Calculated properties

compound & space group & system & method & remark & result \\
\hline
β-Si$_3$N$_4$(0001) with 6.0 OH/nm² and 6.0 NH/nm² & - & butanethiol adsorbed, 1.50 nm² supercell & r2SCAN+rVV10 & the slab has a lower form & difference in cell dipole moment, after minus before adsorption (positive if its positive end points outward) 0.20 e Å; zero-point energy (ZPE) contribution to the adsorption energy 0.03 eV; harmonic adsorption entropy at 250 °C and 1 bar -170 J/(mol K) \\
wurtzite Al0.75Sc0.25N with B on 8.33% of the cation sites & - & (0001) film at -3% biaxial strain, one quasi-random Al32Sc12B4N48 cell, single domain & r2SCAN+rVV10 & not checked against measurements & stiffness coefficient C11 332 GPa; stiffness coefficient C12 164 GPa; stiffness coefficient C13 129 GPa; stiffness coefficient C33 318 GPa; stiffness coefficient C44 79 GPa \\
hydroxylated monoclinic ZrO2(-111), with 4.5 bridging OH per nm² & - & surface Zr atom (bonded to 6 O, and to N of the adsorbate; 1.5 Å below the adsorbate-free surface's top heavy atom; one of 2 alike) beside the adsorbed product of the step O-H* + Hf(NMe2)4 → O-Hf(NMe2)3* + HNMe2, coverage 0.75 per nm² & r2SCAN+rVV10 & the product may have lower forms & distance from Zr to its nearest bonded O neighbour 2.08 Å; largest bond length d(Zr–O) 2.31 Å; surface–adsorbate Zr–N bond length 2.43 Å \\
dicobalt hexacarbonyl tert-butylacetylene adsorbed on chlorinated monoclinic HfO2(-111), with 2.3 terminal Cl and 6.9 bridging Cl per nm² & - & molecular adsorption, coverage 0.76 nm⁻² & r2SCAN+rVV10 & not checked against measurements & E$_{ad}$ (negative values indicate attraction to the surface) -0.80 eV \\
Al adatom on Al-terminated A15 Mo3Al(110) & - & non-reconstructed surface, lowest-γ termination & RPBE & not checked against measurements; uses lower magnetic states in which it wasn't relaxed; this ideal face wouldn't be stable in equilibrium & E$_f$,eff (300 °C, stoichiometric bulk reference) 0.05 eV \\
amorphous Sc2O3 & - & reaction Sc-O + H2O → Sc-OH + H-O of one molecule with one Sc-O bond, at one 2.31 Å bond picked as typical, with the attacked Sc bonded to 7 O, and the leaving O to 4 Sc at angles of 90°, 100° and 132° to the bond, in the product & r2SCAN+rVV10 & a learned potential made the glass; other bonds change too & attacked-Sc Bader charge 2.08 e; leaving O Bader charge -1.35 e; Bader charge q of the O from the incoming molecule -1.32 e; net atomic charge of the transferred H from Bader analysis 0.61 e \\
Mo & Im$\bar{3}$m & Mn replacing Mo at the coherent twin interface with (112) twin plane & r²SCAN & not checked against measurements & E$_{seg}$ at the site nearest the fault plane, negative for binding -0.087 eV; ΔE$_{seg}$ (most favorable site near the fault, negative = segregation favored) -0.136 eV \\
amorphous SiO$_2$ functionalized with Si-CH$_3$ at 4.1 groups per nm² & - & etch step (*O)3Si(CH3) + HF(g) → (*O)2SiF(CH3) + *OH (HF breaking the Si-O back bond), surface Si with pre-reaction bonds to O of 1.62, 1.64 and 1.67 Å and to C of 1.85 Å, of which the 1.62 Å one breaks, lateral cell area 1.45 nm² & r2SCAN+rVV10 & not checked against measurements; one patch of a glass that a learned potential made; one site of one small amorphous model & ΔE$_{ads}$ prior to reaction (< 0 when bound) -0.43 eV; energy of reaction from isolated reactants to product at the most favorable site sampled -2.15 eV \\
electron-impact ion-pair formation from gas-phase AlH$_2$(SiH$_3$) yielding AlH$_2$⁺ and SiH$_3$⁻ & - & - & r2SCAN-D4//ωB97X-D3(BJ) & not checked against measurements & thermodynamic threshold energy at 0 K 8.75 eV \\
pristine bixbyite-type Y$_2$O$_3$(111) & - & O atom (in ClMoO2; bonded to Mo, and to Y of the surface) of reacted MoO2Cl2 (split into ClMoO2 (on O and Y) and Cl (on Y)), surface coverage 0.52 nm⁻² & PBEsol ΔSCF on r2SCAN+rVV10 geometries & not checked against measurements; other products may be lower; less sure, as electrons probably drifted into a level that the hole pulls down & O 1s core-level shift (CLS) from the line of O bound to Mo in gas-phase MoO$_2$Cl$_2$ -3.49 eV \\
amorphous Ti$_{20}$Si$_{80}$ (a-Ti$_{20}$Si$_{80}$) & - & melt-quench model, fixed atomic positions & r2SCAN + Kubo-Greenwood on PBEsol geometries & this method missed its lab check on glasses; such Si-rich glasses come out far too low; a learned potential made the glass & residual resistivity 146 μΩ·cm \\
hydroxylated wurtzite ZnO(0001), with 5.6 bridging OH per nm² & - & reaction O-H* + O-ZnEt* → (O)2Zn* + C2H6 (later ligand exchange; following O-H* + ZnEt2 → O-ZnEt* + C2H6; the grafted Zn is bonded to one O and one OH of the surface), 1.08 nm² cell & HSE06-D3(BJ)//r2SCAN+rVV10 & r2SCAN+rVV10 missed its lab check on barriers; may be largely strain; the polar slab has an unscreened field & activation energy barrier (E$_a$) 1.55 eV; activation energy of the reverse reaction starting from the adsorbed products 0.72 eV \\
reaction ScHCp2* + H* → ScCp2* + H2* on Al/Sc-terminated Al3Sc(111) & - & - & harmonic transition-state theory on optB88-vdW//rev-vdW-DF2 & the same calculation in rev-vdW-DF2 missed its lab check on barriers; only an estimate, as no saddle converged & log10(k$_f$/s⁻¹) at 200 °C, per site at unit coverages -0.1; log10(k$_f$/s⁻¹) at 300 °C, per site at unit coverages 2.2; log10(k$_f$/s⁻¹) at 400 °C, per site at unit coverages 3.8; log10 of the reverse reaction rate per site in s⁻¹ at unit coverages and 300 °C 6.6 \\
Al(CH$_3$O)Cl* → Al(CH$_3$O)* + Cl* on the Al-terminated Al$_3$Ta(110) surface & - & - & harmonic transition-state theory on rev-vdW-DF2 & this method missed its lab check on barriers & lg(k$_{fwd}$/s⁻¹) at 200 °C 4.7; lg(k$_{fwd}$/s⁻¹) at 300 °C 6.2; lg(k$_{fwd}$/s⁻¹) at 400 °C 7.1; log10 of the reverse reaction rate per site in s⁻¹ at unit coverages and 300 °C 13.1 \\
Ta segregated at the Σ9 (221)[1$\bar{1}$0] symmetric tilt grain boundary in fcc Cu & - & areal solute density 1/0.77 nm⁻² & PBEsol & the same calculation in r2SCAN missed its lab check & minimum segregation energy over all sites, relative to a substitutional site in bulk Cu (negative if bound) -0.32 eV \\
third intermediate in the aqueous cleavage of the Si-N bond of Si(NH2)3-NH2 (a cluster model of silicon nitride) by water (helped by NH3) & - & 3 further explicit waters, etchant at 1 mol/L, associative path; at this point: adduct & ωB97M-V/SMD//B3LYP-D4 & - & bond order (Wiberg) of the Si–N linkage to the departing fragment 0.32; net atomic charge of the silicon centre from intrinsic atomic orbitals 1.73 e; IAO charge q(N) of the leaving atom -0.78 e; Wiberg bond index of the newly formed Si–O bond 0.65 \\
substitutional N on one Si site 3.0 Å below the Si-terminated NiSi$_2$(111) surface & - & N shifts off the site during geometry optimization & BEEF-vdW on rescaled rev-vdW-DF2 geometries & the same calculation in rev-vdW-DF2 missed its lab check on pure metals & substitution energy E$_{sub}$ with NH$_3$ gas minus 3/2 H$_2$ as the N reservoir and solid Si as the Si reservoir 2.91 eV; segregation energy E$_{seg}$ with respect to the same type of site at a depth of 4.6 Å (negative if this site is favoured) -0.06 eV \\
atomic zinc adsorbed as a layer on W(110) & - & surface cell area 1.14 nm² & r2SCAN+rVV10//rev-vdW-DF2 & not checked against measurements; lies above a mixture of thinner and denser layers in rev-vdW-DF2 & average adsorption energy per adsorbate at a coverage of 2.6 nm⁻² (negative if bound) -2.14 eV; average adsorption energy per adsorbate at a coverage of 5.3 nm⁻² (negative if bound) -2.27 eV; average adsorption energy per adsorbate at a coverage of 7.9 nm⁻² (negative if bound) -2.34 eV; average adsorption energy per adsorbate at a coverage of 10.5 nm⁻² (negative if bound) -2.42 eV; average adsorption energy per adsorbate at a coverage of 16.7 nm⁻² (negative if bound) -2.29 eV \\
gas-phase dissociative ionization e⁻ + HfCl3(NMe2) → HfCl3 + NMe2⁺ + 2 e⁻ & - & - & B2GP-PLYP-D3(BJ)//ωB97X-D3(BJ) & not checked against measurements; a ground state's spin is unsure; the ion is taken intact, though it has a lower isomer & thermodynamic threshold energy at 0 K 13.14 eV \\
bare Ru(0001) & - & O atom (in C9H10O3Ru; bonded to C) of reacted tricarbonyl(2,3-dimethylbutadiene)ruthenium (split into C8H10O2Ru (on Ru) and CO (on Ru)), coverage 0.99 per nm² & PBEsol ΔSCF on r2SCAN+rVV10 geometries & not checked against measurements; other products may be lower; a charge-transfer final state, so the main line may lie higher & E$_B$(O 1s) + φ(adsorbate-free surface) − E$_B$(O 1s of gaseous Ru(dmbd)(CO)$_3$, site bonded to C) -1.63 eV \\
the aqueous cleavage of the Ge-O bond of GeCl(OH)2-OGeH3 (a cluster model of GeO2) by water & - & 3 further explicit waters, in pure water, associative path & ωB97M-V/SMD//B3LYP-D4 & this method missed its lab check & electronic complexation energy (reactant complex minus separated reactants) -43.8 kJ mol⁻¹; electronic energy of TS1 (Ge–O bond formation) relative to the isolated reactants -32.1 kJ mol⁻¹; ΔE$_{elec}$ of the first intermediate (adduct) vs. separated reactants -42.6 kJ mol⁻¹; electronic energy of the hydrogen-transfer transition state (TS2) referenced to the infinitely separated reactants -30.8 kJ mol⁻¹; electronic energy of the addition intermediate Int2 relative to the separated-reactant asymptote -35.1 kJ mol⁻¹; third-step (H transfer) transition-state electronic energy relative to the reactants at infinite separation -35.2 kJ mol⁻¹ \\
freestanding (01$\bar{1}$2)-oriented α-Al$_2$O$_3$ (corundum structure, R$\bar{3}$c) film 8 cation layers thick & - & Miller indices based on a 4.8 × 4.8 × 13.0 Å unit cell, relaxed in-plane lattice constants, areas taken before relaxation, unpassivated & r2SCAN on r2SCAN+rVV10 geometries & not checked against measurements & surface energy γ (mean of both faces) 1.95 J/m2; energy relative to the bulk α (corundum, R-3c) phase 370.2 meV per cation; size of the vacuum-level shift from one face to the other 0.00 eV \\
gaseous HfHF3⁻ & - & doublet, anion of: trifluorohydridohafnium & ωB97X-D3(BJ) & - & Hirshfeld atomic spin population of each F 0.02 \\
a-InGaZnO (In:Ga:Zn = 2:1:2) with one O atom replaced by N & - & site: O, original bonds: O–Ga 1.78 Å, O–Ga 1.91 Å, O–In 2.15 Å & HSE06 & a learned potential made the glass; not checked against measurements, and a related check on crystals missed; a single hole may be bound too weakly; one site in one model & correlation energy U 0.09 eV \\
gas-phase reaction CH2CHI → CH2CH + I & - & - & ωB97M-V//PBE0-D3(BJ) & - & molar reaction enthalpy at 298 K 259.7 kJ mol⁻¹ \\
4H-SiC & - & Si vacancy defect (Vac$_\text{Si}$), 4H polytype, charge -3, spin 1/2, on the quasi-cubic site of Si, about Cs symmetry, nucleus: C with 4 Si at 1.88 to 1.91 Å, 2.91 Å from the atom with the most spin, mean of 2 alike & PBEsol on HSE06 geometries & a mean over unlike nuclei or directions & ¹³C Fermi contact term a 12.3 MHz; b(¹³C) (where A∥ = a + 2b) 4.45 MHz; spin-up minus spin-down electron count in the atom's Voronoi cell 0.040 electrons \\
a free-standing (100) film of 6 cation layers cut from monoclinic (P21/c) Hf0.5Zr0.5O2 & - & Hf and Zr in alternate planes, with 4 H2O taken up on each face per 27 Å² cell & HSE06 on r2SCAN+rVV10 geometries & the same calculation in r2SCAN+rVV10 missed its lab check & surface energy γ (mean of both faces, relative to the crystal and free H2O at 0 K) -0.62 J/m2; binding energy per adsorbed H$_2$O relative to the pristine film (negative for favorable binding) -0.998 eV \\
the reaction SiH3CH2CHCH2* → SiH2CH2CHCH2* + H* on Co/Si-terminated CoSi(100) & - & - & r2SCAN+rVV10//rev-vdW-DF2 & the same calculation in rev-vdW-DF2 missed its lab check; the barrier may be too low, as DFT didn't follow the whole path; it probably has a faster way to split; the slab's lower magnetic state isn't used & activation barrier relative to the adsorbed reactant 0.21 eV; apparent activation barrier, referenced to the gas-phase reactant -2.32 eV \\
gas-phase dissociative ionization e⁻ + Zr(SiMe3)Cl3 → Zr(SiMe3)Cl2 + Cl⁺ + 2 e⁻ & - & - & ωB97M-V//ωB97X-D3(BJ) & not checked against measurements & thermodynamic threshold energy at 0 K 18.24 eV \\
N penetration into NiAl(110) (Al/Ni termination) & - & nitrogen at 1.4 atoms per nm², moving from its lowest energy minimum at depths up to 2.15 Å to its lowest at depths of 2.15 to 4.3 Å & r2SCAN+rVV10 + harmonic transition-state theory on rescaled rev-vdW-DF2 geometries and vibrations & not checked against measurements & common logarithm of the first-order rate constant (s⁻¹) at 200 °C 0.4; common logarithm of the first-order rate constant (s⁻¹) at 300 °C 2.6; common logarithm of the first-order rate constant (s⁻¹) at 400 °C 4.1 \\
the first intermediate in the aqueous cleavage of the B-O bond of B(OH)2-OSi(OH)3 (a cluster model of borosilicate glass) by water (helped by NH4⁺) & - & 3 further explicit waters, etchant at 1 mol/L, associative path; at this point: adduct & B3LYP-D4/C-PCM & - & distance between the central B and the leaving O 1.445 Å \\
amorphous oxide with a metal composition of In:Ga:Zn = 3:1:2 & - & O atom (bonded to 1 In, 1 Ga and 2 Zn at 1.87 to 2.20 Å) (the higher in coupling of 2 such), non-defective cell, melt-quench realization 6 & r²SCAN & such values missed their lab check; a learned potential made the glass & C_Q(¹⁷O) 1.96 MHz; electric-field-gradient (EFG) asymmetry η 0.54 \\